DFT results

When BaMnBr₆ (C2/c, #15) is calculated with r2SCAN+U+rVV10 shifted to the HSE06 gap, the n(0) is 2.69, the optical permittivity ε_opt is 7.23, the n(589 nm) is 1.43, the optical birefringence (λ → ∞) is 0.400, the birefringence at a wavelength of 589 nm is 0.567 and the absorption threshold for vertical transitions at α = 1 μm⁻¹ is 0.91 eV. When the 121Sb Mössbauer spectrum of RaSrMgSb₂ (Cmc2₁, #36) is calculated with r2SCAN+rVV10, the ⟨δ⟩ relative to InSb is 1.28 mm/s.